DFT results

* Ag at the Σ11 (113)[1-10] symmetric tilt grain boundary in bcc Mo, one segregated atom for every 0.99 nm² of boundary: r2SCAN (remark: not checked against measurements) E(solute at its most stable site on either fracture surface) − E(solute on a substitutional site in bulk Mo) -2.44 eV
* Mg at the coincidence interface of Mo(110) with N-terminated TiN(111), one solute atom per 0.98 nm², matched at 14:13 surface cells, rotated by 0.8°, TiN strained by 0.2% and -2.7%: r2SCAN (remark: not checked against measurements; an idealized interface, with no sites tried inside the TiN; the fracture surfaces are metastable) E_seg,FS (solute, bulk Mo substitutional site to TiN fracture surface, negative if bound) -3.80 eV